cubic zinc sulfide (+1% biaxial strain parallel to (001)) was studied in DFT-PBEsol, where its frequency of the lowest Γ-point optical mode (negative values denote imaginary frequencies) equals 274.8 cm⁻¹, its κl,avg (300 K) equals 41.36 W/m-K, its 300 K lattice thermal conductivity (LTC) transverse to the c axis equals 41.84 W/m-K, its c-axis phonon thermal conductivity κph at T = 300 K equals 40.38 W/m-K and its average κL at 300 K (isotopically pure) equals 47.31 W/m-K. In the lab, ZnS (cubic, F-43m) shows a thermal conductivity of 27 W/(m K) (single crystal, undoped). In the lab, unstrained ZnS (zincblende, F-43m) shows a thermal conductivity of 0.26 W/(cm K) (300 K) and a thermal conductivity of 26.4 W/(m K) (273 K, mineral).
Within PET-OMAD-S (machine-learned potential), NaNCS (space group R3m) is found to have a frequency of the lowest Γ-point optical mode (negative values denote imaginary frequencies) of 69.83 cm⁻¹.
Within GW (G0W0@LDA), ZB gallium arsenide (ε_biax = -4.5% in the (111) plane, all other strains zero) is found to have a computed Eg (direct) of 1.501 eV. Experimentally, unstrained GaAs (cubic, F-43m) has a band gap of 1.4 eV (298 K).
TaRuNiAl (space group P4mm) was studied in DFT-PBEsol, where its atomic volume equals 13.8 A^3/atom.
tetragonal TiSiC2 (space group #115) (-1% biaxial strain parallel to (110)) was studied in MACE-MPA-0 (machine-learned potential), where its atomic volume equals 11.7 A^3/atom.
Within SevenNet-0 (machine-learned potential), cubic boron nitride (space group #216) (+0.5% biaxial strain parallel to (111)) is found to have a strain energy of 0.811 meV atom⁻¹ and an average in-plane stress (σxx + σyy)/2 (tensile > 0) of 4.367 GPa.
Within DFT-PBEsol, rhombohedral AlBAs2 (space group #160) (at a pressure of 20 GPa) (remark: without LO-TO splitting) is found to have a highest-frequency Γ mode without LO–TO splitting of 706 cm⁻¹.
Within DFT-PBEsol, Sc2InN3 (space group Immm) is found to have a frequency of the lowest Γ-point optical mode (negative values denote imaginary frequencies) of 135.6 cm⁻¹, a κl,avg (300 K) of 13.15 W/m-K and an average κL at 300 K (isotopically pure) of 13.16 W/m-K.
Within DFT (LDA), AlBP2 (space group P3m1) (remark: doubtful) is found to have a mean clamped-ion dielectric constant of 10.05 and a directionally averaged long-wavelength refractive index of 3.171.
Within PET-OMAD-S (machine-learned potential), LiNi2Sn (space group Fm-3m) is found to have a frequency of the lowest Γ-point optical mode (negative values denote imaginary frequencies) of 153.9 cm⁻¹.
zinc-blende indium arsenide (at a pressure of 3 GPa) was studied in DFT-PBEsol, where its B0 equals 70 GPa. When InAs (4-coordinated, F-43m) at ambient pressure is measured, the bulk modulus is 59.2 GPa.
Within PET-OMAD-S (machine-learned potential), trigonal Ca3TlCd2 (space group #164) is found to have an atomic volume of 27.1 A^3/atom.